Within r2SCAN, MoRbO2F3 (Imma, no. 74) is found to have a cell volume per atom of 16.9 A^3/atom.
gallium iridium sulfide (GaIrS) (Pmn2_1, no. 31) was studied in r2SCAN, where its cell volume per atom equals 16.3 A^3/atom.